Relaxed structures from a DFT study of Ni substituting for W at the coincidence interface of tetragonal WSi2(110) with Ti-terminated TiN(111)

They can include metastable forms and reference structures, such as a clean host or a free molecule. Learned potentials proposed many of the starting structures, and made any amorphous part.

A periodic cell (NiSi54W26), relaxed in r2SCAN:
81
Lattice="9.6348 0 0 0 9.6348 0 4.8174 4.8174 11.7056" pbc="T T T"
W 3.118 3.196 0.031
W 6.33 3.196 0.031
W 9.541 3.223 0.03
W 3.119 6.407 0.031
W 6.33 6.407 0.031
W 9.542 6.381 0.031
W 3.145 9.619 0.031
W 6.303 9.619 0.03
Ni 9.544 9.617 0.031
Si 1.497 1.574 1.292
Si 4.725 1.602 1.327
Si 7.953 1.573 1.291
Si 1.525 4.802 1.327
Si 4.724 4.801 1.312
Si 7.924 4.801 1.327
Si 1.498 8.028 1.292
Si 4.724 8.001 1.327
Si 7.952 8.028 1.292
Si 3.113 3.189 2.64
Si 6.337 3.189 2.64
Si 9.542 3.201 2.633
Si 3.113 6.413 2.64
Si 6.337 6.413 2.64
Si 9.542 6.401 2.633
Si 3.125 9.619 2.633
Si 6.325 9.618 2.633
Si 9.542 9.618 2.647
W 4.725 4.801 3.934
W 7.934 4.801 3.939
W 11.15 4.801 3.938
W 4.725 8.011 3.938
W 7.942 8.019 3.916
W 11.142 8.018 3.916
W 4.725 11.226 3.939
W 7.942 11.218 3.915
W 11.142 11.218 3.916
Si 3.117 3.194 5.222
Si 6.332 3.194 5.222
Si 9.542 3.197 5.219
Si 3.117 6.409 5.222
Si 6.332 6.409 5.222
Si 9.542 6.406 5.22
Si 3.12 9.618 5.22
Si 6.329 9.619 5.219
Si 9.542 9.619 5.22
Si 4.725 4.801 6.547
Si 7.938 4.801 6.547
Si 11.147 4.801 6.547
Si 4.725 8.014 6.547
Si 7.935 8.011 6.545
Si 11.15 8.011 6.545
Si 4.725 11.223 6.547
Si 7.935 11.226 6.544
Si 11.15 11.226 6.545
W 9.542 6.409 7.828
W 6.333 9.618 7.828
W 9.542 9.618 7.832
W 12.752 9.618 7.828
W 9.542 12.828 7.828
W 6.324 6.401 7.851
W 12.759 6.401 7.851
W 6.324 12.836 7.851
W 12.759 12.836 7.851
Si 4.725 4.801 9.119
Si 7.941 4.802 9.133
Si 11.142 4.801 9.133
Si 4.724 8.019 9.133
Si 7.93 8.007 9.127
Si 11.154 8.007 9.127
Si 4.724 11.219 9.133
Si 7.929 11.231 9.127
Si 11.154 11.231 9.127
Si 9.542 6.419 10.44
Si 6.342 9.619 10.44
Si 12.742 9.619 10.44
Si 9.541 12.818 10.44
Si 6.314 6.392 10.475
Si 12.77 6.39 10.476
Si 9.542 9.618 10.455
Si 6.315 12.846 10.474
Si 12.769 12.846 10.475

A periodic cell (N27NiSi48Ti36W23), relaxed in r2SCAN with the first 30 atoms held:
135
Lattice="9.0291 0 0 4.4596 7.8509 0 1.1133 0.648 23.2139" pbc="T T T"
N 1.393 0.815 18.825
N 4.409 0.815 18.827
N 7.416 0.819 18.832
N 2.883 3.438 18.827
N 5.902 3.44 18.822
N 8.902 3.415 18.766
N 4.371 6.05 18.832
N 7.362 6.061 18.766
N 10.405 6.061 18.758
Ti 8.887 5.177 19.726
Ti 10.403 2.574 19.937
Ti 7.372 7.781 19.937
Ti 4.415 2.574 20.029
Ti 7.415 2.587 19.98
Ti 5.908 5.177 19.98
Ti 11.872 5.18 19.973
Ti 10.364 7.771 19.973
Ti 13.375 7.789 20.056
Si 8.938 2.495 22.19
Si 11.162 3.832 22.215
Si 6.611 3.853 22.22
Si 6.58 6.546 22.19
Si 11.195 6.52 22.194
Si 8.841 7.819 22.215
W 6.651 1.257 22.339
W 4.374 5.169 22.339
W 8.888 5.178 22.281
W 2.152 1.257 22.361
Si 4.374 2.55 22.499
Si 13.404 7.806 22.52
Si 6.667 1.261 1.34
W 8.915 2.57 1.348
Si 6.66 3.88 1.299
Si 11.164 3.877 1.341
Si 4.386 5.18 1.34
Si 8.892 5.179 1.296
W 6.634 6.488 1.349
Si 8.882 7.798 1.341
Si 2.138 1.248 1.396
W 4.417 2.575 1.374
W 11.133 6.484 1.378
Si 13.414 7.811 1.405
W 1.031 0.603 3.642
W 5.545 0.602 3.63
Si 3.293 1.92 3.635
Si 7.801 1.923 3.624
Si 5.525 3.219 3.631
Si 10.027 3.219 3.622
W 3.26 4.529 3.63
W 7.775 4.528 3.626
Si 5.522 5.838 3.624
Si 10.021 5.836 3.635
Si 7.749 7.133 3.622
Si 12.259 7.138 3.638
Si 2.152 1.255 5.894
Si 6.66 1.255 5.907
W 4.404 2.566 5.895
W 8.918 2.564 5.904
Si 6.658 3.878 5.889
Si 11.173 3.877 5.909
Si 4.378 5.175 5.907
Si 8.882 5.172 5.907
W 6.632 6.491 5.904
W 11.145 6.489 5.896
Si 8.887 7.804 5.909
Si 13.408 7.806 5.912
Si 12.249 7.131 8.145
W 1.063 0.62 8.178
W 5.545 0.601 8.166
Si 3.289 1.916 8.16
Si 7.784 1.918 8.206
Si 5.516 3.213 8.167
Si 10.049 3.216 8.208
W 3.26 4.527 8.166
W 7.743 4.509 8.181
Si 5.511 5.824 8.206
Si 10.037 5.844 8.156
Si 7.758 7.152 8.208
Ni 4.397 2.562 10.039
Si 13.374 7.786 10.24
Si 8.913 5.19 10.264
W 8.915 2.574 10.418
W 6.64 6.484 10.418
W 11.139 6.485 10.403
Si 2.133 1.244 10.613
Si 6.682 1.223 10.6
Si 6.575 3.83 10.593
Si 11.267 3.843 10.582
Si 4.362 5.208 10.599
Si 8.904 7.901 10.582
Ti 4.4 2.567 12.647
Ti 8.878 5.171 12.728
Ti 13.4 7.804 12.707
Ti 7.402 2.561 12.795
Ti 10.419 2.551 12.797
Ti 5.879 5.178 12.794
Ti 11.922 5.185 12.809
Ti 7.361 7.806 12.797
Ti 10.392 7.812 12.809
N 2.924 1.706 13.928
N 5.887 1.707 13.928
N 8.917 1.688 13.937
N 4.388 4.284 13.928
N 7.386 4.303 13.918
N 10.415 4.305 13.906
N 5.869 6.926 13.937
N 8.883 6.936 13.906
N 11.902 6.932 13.938
Ti 1.396 0.817 15.118
Ti 4.406 0.831 15.125
Ti 7.429 0.815 15.126
Ti 2.893 3.428 15.125
Ti 5.887 3.431 15.123
Ti 8.907 3.448 15.097
Ti 7.393 6.048 15.097
Ti 10.386 6.05 15.1
Ti 4.373 6.064 15.127
N 8.893 5.181 16.334
N 4.4 2.566 16.384
N 7.403 2.552 16.364
N 10.42 2.552 16.363
N 5.871 5.183 16.364
N 11.916 5.184 16.363
N 7.362 7.807 16.363
N 10.389 7.807 16.363
N 13.389 7.797 16.369
Ti 2.909 1.698 17.639
Ti 8.921 1.696 17.607
Ti 7.374 4.296 17.57
Ti 10.422 4.302 17.57
Ti 5.875 6.926 17.607
Ti 8.884 6.945 17.571
Ti 11.883 6.921 17.615
Ti 5.9 1.692 17.654
Ti 4.382 4.301 17.653

A periodic cell (N27NiSi48Ti36W23), relaxed in r2SCAN with the first 30 atoms held:
135
Lattice="9.0291 0 0 4.4596 7.8509 0 1.1133 0.648 23.2139" pbc="T T T"
N 1.393 0.815 18.825
N 4.409 0.815 18.827
N 7.416 0.819 18.832
N 2.883 3.438 18.827
N 5.902 3.44 18.822
N 8.902 3.415 18.766
N 4.371 6.05 18.832
N 7.362 6.061 18.766
N 10.405 6.061 18.758
Ti 8.887 5.177 19.726
Ti 10.403 2.574 19.937
Ti 7.372 7.781 19.937
Ti 4.415 2.574 20.029
Ti 7.415 2.587 19.98
Ti 5.908 5.177 19.98
Ti 11.872 5.18 19.973
Ti 10.364 7.771 19.973
Ti 13.375 7.789 20.056
Si 8.938 2.495 22.19
Si 11.162 3.832 22.215
Si 6.611 3.853 22.22
Si 6.58 6.546 22.19
Si 11.195 6.52 22.194
Si 8.841 7.819 22.215
W 6.651 1.257 22.339
W 4.374 5.169 22.339
W 8.888 5.178 22.281
W 2.152 1.257 22.361
Si 4.374 2.55 22.499
Si 13.404 7.806 22.52
Si 6.663 1.264 1.338
W 8.911 2.573 1.349
Si 6.657 3.883 1.297
Si 11.161 3.88 1.339
Si 4.382 5.183 1.337
Si 8.888 5.182 1.293
W 6.631 6.491 1.348
Si 8.879 7.802 1.337
Si 2.136 1.253 1.396
W 4.413 2.578 1.376
W 11.13 6.487 1.378
Si 13.412 7.816 1.403
W 1.026 0.612 3.64
W 5.539 0.608 3.634
Si 3.289 1.928 3.639
Si 7.795 1.931 3.622
Si 5.516 3.224 3.635
Si 10.021 3.225 3.62
W 3.254 4.537 3.635
W 7.768 4.533 3.624
Si 5.517 5.844 3.617
Si 10.016 5.843 3.627
Si 7.742 7.14 3.615
Si 12.252 7.145 3.63
Si 2.148 1.268 5.895
Si 6.642 1.264 5.905
W 4.395 2.576 5.912
W 8.909 2.573 5.912
Si 6.646 3.885 5.889
Si 11.176 3.886 5.908
Si 4.369 5.18 5.909
Si 8.877 5.182 5.883
W 6.623 6.501 5.9
W 11.136 6.498 5.894
Si 8.879 7.819 5.91
Si 13.395 7.814 5.889
W 1.028 0.625 8.144
W 7.757 4.529 8.148
Si 10.028 5.846 8.137
Si 12.237 7.153 8.124
W 5.502 0.605 8.213
Si 3.265 1.925 8.235
Si 7.775 1.923 8.19
Si 5.517 3.229 8.23
Si 10.037 3.233 8.194
W 3.284 4.551 8.218
Si 5.516 5.862 8.172
Si 7.729 7.143 8.171
Ni 6.628 6.494 10.205
Si 13.353 7.815 10.217
Si 8.883 5.213 10.252
W 4.391 2.581 10.443
W 8.904 2.583 10.393
W 11.124 6.499 10.368
Si 2.064 1.179 10.535
Si 6.675 3.939 10.504
Si 11.144 3.919 10.543
Si 8.898 7.791 10.539
Si 6.695 1.216 10.561
Si 4.348 5.269 10.568
Ti 7.375 2.585 12.744
Ti 5.875 5.138 12.726
Ti 8.929 5.135 12.725
Ti 7.406 7.836 12.727
Ti 13.366 7.828 12.685
Ti 10.442 2.552 12.753
Ti 11.915 5.166 12.802
Ti 10.372 7.816 12.797
Ti 4.406 2.563 13.008
N 5.865 6.93 13.838
N 8.918 1.696 13.903
N 7.398 4.306 13.907
N 10.413 4.295 13.923
N 8.885 6.913 13.899
N 11.895 6.924 13.912
N 2.888 1.664 13.956
N 5.932 1.682 13.967
N 4.4 4.332 13.954
Ti 1.42 0.802 15.106
Ti 7.422 0.815 15.125
Ti 8.906 3.433 15.08
Ti 4.387 6.045 15.117
Ti 7.382 6.055 15.052
Ti 10.388 6.052 15.093
Ti 4.407 0.79 15.158
Ti 2.875 3.435 15.16
Ti 5.917 3.446 15.159
N 8.891 5.177 16.327
N 7.416 2.548 16.366
N 10.411 2.543 16.361
N 4.403 2.563 16.406
N 5.879 5.195 16.358
N 11.916 5.192 16.363
N 7.354 7.791 16.358
N 10.4 7.797 16.368
N 13.393 7.795 16.363
Ti 2.905 1.695 17.645
Ti 8.922 1.694 17.603
Ti 7.375 4.299 17.567
Ti 10.424 4.3 17.575
Ti 5.874 6.925 17.602
Ti 8.882 6.942 17.566
Ti 11.886 6.919 17.613
Ti 5.903 1.69 17.66
Ti 4.382 4.303 17.658

A periodic cell (N27NiSi48Ti36W23), relaxed in r2SCAN with the first 30 atoms held:
135
Lattice="9.0291 0 0 4.4596 7.8509 0 1.1133 0.648 23.2139" pbc="T T T"
N 1.393 0.815 18.825
N 4.409 0.815 18.827
N 7.416 0.819 18.832
N 2.883 3.438 18.827
N 5.902 3.44 18.822
N 8.902 3.415 18.766
N 4.371 6.05 18.832
N 7.362 6.061 18.766
N 10.405 6.061 18.758
Ti 8.887 5.177 19.726
Ti 10.403 2.574 19.937
Ti 7.372 7.781 19.937
Ti 4.415 2.574 20.029
Ti 7.415 2.587 19.98
Ti 5.908 5.177 19.98
Ti 11.872 5.18 19.973
Ti 10.364 7.771 19.973
Ti 13.375 7.789 20.056
Si 8.938 2.495 22.19
Si 11.162 3.832 22.215
Si 6.611 3.853 22.22
Si 6.58 6.546 22.19
Si 11.195 6.52 22.194
Si 8.841 7.819 22.215
W 6.651 1.257 22.339
W 4.374 5.169 22.339
W 8.888 5.178 22.281
W 2.152 1.257 22.361
Si 4.374 2.55 22.499
Si 13.404 7.806 22.52
Si 6.671 1.264 1.336
W 8.918 2.572 1.347
Si 6.663 3.882 1.297
Si 11.168 3.879 1.338
Si 4.39 5.182 1.336
Si 8.894 5.181 1.291
W 6.638 6.491 1.347
Si 8.885 7.801 1.339
Si 2.143 1.252 1.396
W 4.42 2.577 1.375
W 11.136 6.486 1.378
Si 13.419 7.815 1.401
W 1.039 0.608 3.639
W 5.552 0.607 3.629
Si 3.302 1.926 3.64
Si 7.808 1.929 3.619
Si 5.53 3.223 3.636
Si 10.034 3.223 3.616
W 3.267 4.533 3.629
W 7.781 4.532 3.623
Si 5.53 5.842 3.619
Si 10.029 5.841 3.626
Si 7.755 7.138 3.616
Si 12.266 7.143 3.627
Si 2.164 1.263 5.899
Si 6.667 1.265 5.901
W 4.415 2.573 5.913
W 8.929 2.571 5.898
Si 6.668 3.884 5.897
Si 11.189 3.88 5.903
Si 4.39 5.177 5.901
Si 8.892 5.178 5.884
W 6.643 6.498 5.898
W 11.156 6.496 5.888
Si 8.897 7.817 5.902
Si 13.419 7.813 5.89
Si 10.052 5.853 8.115
Si 12.266 7.142 8.105
W 1.044 0.61 8.159
W 5.561 0.61 8.181
Si 3.297 1.921 8.231
Si 7.804 1.92 8.185
Si 5.537 3.225 8.232
Si 10.057 3.229 8.185
W 3.275 4.538 8.182
W 7.792 4.537 8.168
Si 5.522 5.841 8.185
Si 7.773 7.154 8.185
Ni 11.162 6.499 10.13
Si 13.389 7.795 10.226
Si 8.955 5.214 10.26
W 4.416 2.571 10.447
W 8.93 2.58 10.382
W 6.653 6.493 10.382
Si 2.121 1.237 10.542
Si 6.692 3.898 10.525
Si 11.181 3.948 10.531
Si 8.953 7.774 10.53
Si 6.716 1.156 10.553
Si 4.321 5.271 10.554
Ti 7.377 2.561 12.742
Ti 10.449 2.575 12.748
Ti 8.824 5.141 12.728
Ti 5.865 5.158 12.742
Ti 7.396 7.822 12.748
Ti 13.436 7.827 12.689
Ti 11.915 5.134 12.784
Ti 10.343 7.834 12.783
Ti 4.39 2.562 13.017
N 11.908 6.936 13.841
N 8.917 1.694 13.901
N 7.377 4.299 13.923
N 10.384 4.304 13.903
N 5.873 6.925 13.901
N 8.866 6.911 13.903
N 2.872 1.677 13.975
N 5.922 1.674 13.956
N 4.376 4.331 13.956
Ti 1.397 0.819 15.119
Ti 7.398 0.804 15.118
Ti 8.908 3.432 15.08
Ti 4.348 6.043 15.119
Ti 7.38 6.059 15.08
Ti 10.391 6.053 15.064
Ti 4.404 0.794 15.159
Ti 2.861 3.444 15.16
Ti 5.904 3.442 15.164
N 8.885 5.177 16.326
N 7.409 2.546 16.363
N 10.403 2.547 16.367
N 4.396 2.564 16.408
N 5.868 5.193 16.363
N 11.906 5.196 16.363
N 7.348 7.795 16.367
N 10.393 7.793 16.362
N 13.383 7.795 16.362
Ti 2.904 1.695 17.647
Ti 8.915 1.693 17.604
Ti 7.372 4.295 17.572
Ti 10.42 4.305 17.566
Ti 5.87 6.922 17.604
Ti 8.886 6.942 17.567
Ti 11.883 6.921 17.61
Ti 5.902 1.691 17.658
Ti 4.381 4.304 17.658

A periodic cell (N27NiSi48Ti36W23), relaxed in r2SCAN with the first 30 atoms held:
135
Lattice="9.0291 0 0 4.4596 7.8509 0 1.1133 0.648 23.2139" pbc="T T T"
N 1.393 0.815 18.825
N 4.409 0.815 18.827
N 7.416 0.819 18.832
N 2.883 3.438 18.827
N 5.902 3.44 18.822
N 8.902 3.415 18.766
N 4.371 6.05 18.832
N 7.362 6.061 18.766
N 10.405 6.061 18.758
Ti 8.887 5.177 19.726
Ti 10.403 2.574 19.937
Ti 7.372 7.781 19.937
Ti 4.415 2.574 20.029
Ti 7.415 2.587 19.98
Ti 5.908 5.177 19.98
Ti 11.872 5.18 19.973
Ti 10.364 7.771 19.973
Ti 13.375 7.789 20.056
Si 8.938 2.495 22.19
Si 11.162 3.832 22.215
Si 6.611 3.853 22.22
Si 6.58 6.546 22.19
Si 11.195 6.52 22.194
Si 8.841 7.819 22.215
W 6.651 1.257 22.339
W 4.374 5.169 22.339
W 8.888 5.178 22.281
W 2.152 1.257 22.361
Si 4.374 2.55 22.499
Si 13.404 7.806 22.52
Si 6.662 1.259 1.335
W 8.909 2.569 1.339
Si 6.655 3.878 1.296
Si 11.159 3.874 1.335
Si 4.382 5.177 1.335
Si 8.886 5.176 1.292
W 6.63 6.484 1.339
Si 8.876 7.796 1.335
Si 2.134 1.246 1.392
W 4.412 2.572 1.374
W 11.128 6.481 1.374
Si 13.412 7.811 1.398
W 1.024 0.599 3.627
W 5.535 0.598 3.622
Si 3.284 1.915 3.638
Si 7.789 1.919 3.611
Si 5.512 3.212 3.634
Si 10.02 3.215 3.611
W 3.25 4.524 3.622
W 7.764 4.522 3.623
Si 5.513 5.83 3.611
Si 10.012 5.831 3.623
Si 7.741 7.13 3.611
Si 12.249 7.133 3.622
Si 2.128 1.242 5.897
Si 6.649 1.253 5.894
W 4.379 2.553 5.91
W 8.902 2.562 5.884
Si 6.64 3.867 5.892
Si 11.16 3.863 5.899
Si 4.371 5.167 5.894
Si 8.873 5.167 5.887
W 6.621 6.48 5.885
W 11.143 6.489 5.882
Si 8.868 7.801 5.9
Si 13.399 7.802 5.862
Ni 0.963 0.572 7.886
Si 10.02 5.835 8.125
Si 12.216 7.113 8.098
W 5.538 0.604 8.17
Si 3.271 1.907 8.215
Si 7.805 1.907 8.176
Si 5.508 3.209 8.226
Si 10.028 3.163 8.184
W 3.258 4.523 8.17
W 7.751 4.514 8.155
Si 5.511 5.849 8.176
Si 7.7 7.162 8.184
Si 13.486 7.852 10.033
Si 8.927 5.199 10.234
W 4.365 2.543 10.436
W 8.922 2.581 10.41
W 6.649 6.487 10.41
W 11.154 6.495 10.357
Si 6.656 3.877 10.507
Si 11.148 3.903 10.532
Si 8.897 7.77 10.532
Si 2.064 1.204 10.645
Si 6.738 1.181 10.559
Si 4.352 5.279 10.559
Ti 13.411 7.81 12.619
Ti 8.884 5.175 12.701
Ti 7.389 2.565 12.754
Ti 10.451 2.57 12.795
Ti 5.875 5.165 12.755
Ti 11.923 5.18 12.797
Ti 7.394 7.825 12.794
Ti 10.389 7.816 12.796
Ti 4.41 2.572 12.997
N 8.923 1.693 13.899
N 7.394 4.308 13.913
N 10.412 4.318 13.915
N 5.875 6.929 13.9
N 8.893 6.927 13.915
N 11.91 6.937 13.898
N 2.893 1.688 13.981
N 5.932 1.687 13.966
N 4.393 4.332 13.966
Ti 1.403 0.821 15.125
Ti 7.427 0.821 15.121
Ti 8.912 3.446 15.077
Ti 4.377 6.058 15.122
Ti 7.395 6.054 15.077
Ti 10.39 6.052 15.085
Ti 4.413 0.804 15.166
Ti 2.876 3.446 15.167
Ti 5.917 3.449 15.162
N 8.893 5.181 16.329
N 4.405 2.568 16.408
N 7.417 2.55 16.365
N 10.41 2.55 16.368
N 5.877 5.196 16.365
N 11.916 5.199 16.368
N 7.355 7.799 16.368
N 10.403 7.8 16.368
N 13.391 7.798 16.367
Ti 8.921 1.695 17.605
Ti 7.375 4.297 17.57
Ti 10.424 4.304 17.572
Ti 5.875 6.926 17.605
Ti 8.886 6.945 17.573
Ti 11.886 6.923 17.613
Ti 2.906 1.696 17.65
Ti 5.904 1.692 17.661
Ti 4.383 4.305 17.662

A slab (N27NiSi48Ti36W23, net moment 5.3 μB), relaxed in r2SCAN with the first 30 atoms held:
135
Lattice="9.0291 0 0 4.4596 7.8509 0 0 0 33.88" pbc="T T F"
N 1.391 0.818 12.52
N 4.408 0.818 12.522
N 7.414 0.821 12.527
N 2.881 3.44 12.522
N 5.901 3.442 12.517
N 8.901 3.417 12.461
N 4.369 6.053 12.527
N 7.361 6.063 12.461
N 10.404 6.063 12.454
Ti 8.886 5.18 13.422
Ti 10.402 2.576 13.632
Ti 7.371 7.783 13.632
Ti 4.413 2.576 13.725
Ti 7.414 2.59 13.675
Ti 5.907 5.179 13.675
Ti 11.871 5.183 13.668
Ti 10.363 7.774 13.668
Ti 13.374 7.792 13.751
Si 8.937 2.497 15.885
Si 11.16 3.834 15.91
Si 6.61 3.855 15.916
Si 6.579 6.549 15.885
Si 11.193 6.523 15.89
Si 8.839 7.822 15.91
W 6.65 1.259 16.034
W 4.373 5.172 16.034
W 8.887 5.18 15.976
W 2.151 1.26 16.056
Si 4.372 2.553 16.194
Si 13.402 7.808 16.215
Ti 4.402 2.57 6.504
Ti 7.403 2.568 6.503
Ti 10.422 2.564 6.503
Ti 5.883 5.18 6.503
Ti 8.898 5.186 6.504
Ti 11.906 5.184 6.503
Ti 7.371 7.807 6.504
Ti 10.382 7.803 6.503
Ti 13.393 7.803 6.501
N 2.9 1.695 7.611
N 5.909 1.694 7.612
N 8.917 1.692 7.608
N 4.385 4.312 7.612
N 7.394 4.311 7.606
N 10.406 4.31 7.604
N 5.869 6.929 7.608
N 8.881 6.931 7.605
N 11.895 6.931 7.609
Ti 1.398 0.821 8.82
Ti 4.408 0.822 8.82
Ti 7.418 0.822 8.826
Ti 2.886 3.438 8.82
Ti 5.894 3.438 8.82
Ti 8.904 3.436 8.802
Ti 4.372 6.055 8.826
Ti 7.379 6.057 8.802
Ti 10.393 6.057 8.802
N 8.891 5.182 10.043
N 4.398 2.567 10.084
N 7.403 2.555 10.063
N 10.416 2.555 10.064
N 5.871 5.187 10.064
N 11.913 5.187 10.065
N 7.36 7.807 10.064
N 10.388 7.808 10.065
N 13.386 7.799 10.071
Ti 2.905 1.699 11.334
Ti 5.899 1.695 11.348
Ti 8.918 1.697 11.312
Ti 4.381 4.303 11.348
Ti 7.373 4.299 11.268
Ti 10.421 4.304 11.269
Ti 5.874 6.928 11.312
Ti 8.883 6.947 11.269
Ti 11.88 6.922 11.316
Si 5.534 0.597 18.247
Si 7.78 1.912 18.246
Si 3.246 4.527 18.247
Si 7.772 4.53 18.205
Si 5.499 5.831 18.246
Si 10.005 5.83 18.203
Si 1.036 0.61 18.313
Si 3.251 1.899 18.303
W 5.53 3.225 18.279
W 10.027 3.219 18.252
W 7.746 7.139 18.252
W 12.244 7.134 18.282
W 2.143 1.254 20.547
W 6.659 1.251 20.527
Si 4.403 2.569 20.54
Si 8.912 2.573 20.526
Si 6.639 3.87 20.535
Si 11.141 3.871 20.523
W 4.371 5.182 20.527
W 8.888 5.179 20.528
Si 6.633 6.488 20.526
Si 11.135 6.487 20.545
Si 8.863 7.785 20.523
Si 13.372 7.789 20.547
Si 1.024 0.602 22.817
Si 5.539 0.602 22.801
Si 3.261 1.904 22.811
Si 7.777 1.905 22.801
W 5.517 3.217 22.779
W 10.031 3.215 22.801
Si 3.254 4.528 22.801
Si 7.775 4.531 22.802
Si 5.492 5.83 22.801
Si 10.002 5.827 22.809
W 7.745 7.142 22.801
W 12.258 7.141 22.807
W 6.653 1.263 25.042
Si 4.403 2.568 25.046
Si 6.631 3.865 25.044
W 4.379 5.169 25.042
W 2.166 1.266 25.076
Si 8.916 2.561 25.096
Si 11.145 3.871 25.097
W 8.866 5.165 25.075
Si 6.626 6.495 25.096
Si 11.146 6.493 25.107
Si 8.866 7.787 25.097
Si 13.373 7.789 25.108
Ni 5.517 3.217 26.964
W 10.03 3.216 27.235
W 7.746 7.141 27.235
W 12.26 7.141 27.231
Si 1.053 0.618 27.431
Si 5.572 0.632 27.358
Si 3.26 1.903 27.382
Si 7.734 1.892 27.357
Si 3.297 4.54 27.357
Si 7.771 4.529 27.381
Si 5.461 5.799 27.357
Si 9.979 5.813 27.431

A slab (N27NiSi48Ti36W23, net moment 5.1 μB), relaxed in r2SCAN with the first 30 atoms held:
135
Lattice="9.0291 0 0 4.4596 7.8509 0 0 0 33.88" pbc="T T F"
N 1.391 0.818 12.52
N 4.408 0.818 12.522
N 7.414 0.821 12.527
N 2.881 3.44 12.522
N 5.901 3.442 12.517
N 8.901 3.417 12.461
N 4.369 6.053 12.527
N 7.361 6.063 12.461
N 10.404 6.063 12.454
Ti 8.886 5.18 13.422
Ti 10.402 2.576 13.632
Ti 7.371 7.783 13.632
Ti 4.413 2.576 13.725
Ti 7.414 2.59 13.675
Ti 5.907 5.179 13.675
Ti 11.871 5.183 13.668
Ti 10.363 7.774 13.668
Ti 13.374 7.792 13.751
Si 8.937 2.497 15.885
Si 11.16 3.834 15.91
Si 6.61 3.855 15.916
Si 6.579 6.549 15.885
Si 11.193 6.523 15.89
Si 8.839 7.822 15.91
W 6.65 1.259 16.034
W 4.373 5.172 16.034
W 8.887 5.18 15.976
W 2.151 1.26 16.056
Si 4.372 2.553 16.194
Si 13.402 7.808 16.215
Ni 4.42 0.845 4.767
Ti 4.4 2.531 6.494
Ti 7.397 2.562 6.491
Ti 10.43 2.563 6.493
Ti 5.888 5.181 6.506
Ti 8.895 5.195 6.495
Ti 11.903 5.181 6.506
Ti 7.405 7.825 6.491
Ti 10.349 7.826 6.491
Ti 13.39 7.808 6.504
N 2.897 1.697 7.622
N 5.911 1.697 7.624
N 8.917 1.698 7.602
N 4.385 4.324 7.608
N 7.397 4.309 7.6
N 10.402 4.309 7.599
N 5.859 6.925 7.603
N 8.882 6.928 7.616
N 11.904 6.926 7.604
Ti 1.394 0.817 8.82
Ti 4.408 0.823 8.836
Ti 7.423 0.818 8.825
Ti 2.888 3.446 8.821
Ti 5.892 3.446 8.821
Ti 8.904 3.436 8.793
Ti 4.372 6.056 8.822
Ti 7.371 6.057 8.802
Ti 10.401 6.056 8.802
N 8.891 5.183 10.04
N 4.398 2.571 10.087
N 7.403 2.555 10.06
N 10.416 2.555 10.06
N 5.872 5.187 10.065
N 11.912 5.188 10.066
N 7.357 7.806 10.066
N 10.391 7.806 10.067
N 13.387 7.8 10.073
Ti 2.905 1.699 11.334
Ti 5.899 1.695 11.347
Ti 8.918 1.698 11.309
Ti 4.381 4.303 11.347
Ti 7.374 4.298 11.266
Ti 10.419 4.303 11.267
Ti 5.874 6.928 11.31
Ti 8.883 6.946 11.268
Ti 11.88 6.923 11.314
Si 5.533 0.597 18.247
Si 7.78 1.912 18.247
W 10.026 3.219 18.249
Si 3.245 4.527 18.248
Si 7.77 4.53 18.205
Si 5.499 5.831 18.247
Si 10.004 5.83 18.205
W 7.745 7.139 18.249
Si 1.035 0.61 18.314
Si 3.252 1.9 18.304
W 5.529 3.226 18.279
W 12.244 7.133 18.28
W 6.66 1.247 20.523
W 2.143 1.255 20.545
Si 4.404 2.569 20.547
Si 8.909 2.573 20.525
Si 6.638 3.869 20.542
Si 11.141 3.87 20.52
W 4.369 5.184 20.528
W 8.885 5.179 20.526
Si 6.632 6.487 20.523
Si 11.133 6.487 20.543
Si 8.863 7.787 20.522
Si 13.372 7.789 20.546
Si 1.023 0.608 22.806
Si 5.541 0.608 22.804
Si 3.275 1.913 22.831
Si 7.769 1.905 22.804
W 5.522 3.207 22.774
W 10.022 3.215 22.792
Si 3.254 4.515 22.798
Si 7.759 4.523 22.822
Si 5.501 5.822 22.798
Si 9.996 5.83 22.798
W 7.748 7.149 22.792
W 12.256 7.143 22.81
W 4.382 5.162 25.006
W 6.663 1.243 25.084
W 2.154 1.277 25.06
Si 8.873 2.559 25.073
Si 11.117 3.863 25.077
W 8.861 5.181 25.059
Si 6.645 6.515 25.077
Si 11.151 6.457 25.085
Si 8.887 7.821 25.073
Si 13.4 7.766 25.086
Si 4.437 2.59 25.156
Si 6.593 3.845 25.155
W 9.88 3.188 27.209
W 12.374 6.943 27.201
W 7.842 7.257 27.209
Si 3.247 4.387 27.279
Si 5.617 5.766 27.279
Si 5.741 0.467 27.418
Si 1.07 0.56 27.365
Si 7.793 1.661 27.418
Si 3.112 1.957 27.41
Si 7.796 4.684 27.41
Si 10.019 5.769 27.364
